Computed values

Task: estimate the r2SCAN (on a learned potential's structures, which DFT didn't relax again where its forces were small, with any size correction from that potential's own relaxations) result for Ca3Ga2Si2 (space group Immm, #71) (ion: Ca, by: vacancy, directions: 1).
Answer: E_m(V_Ca) along the lowest-barrier path 1.12 eV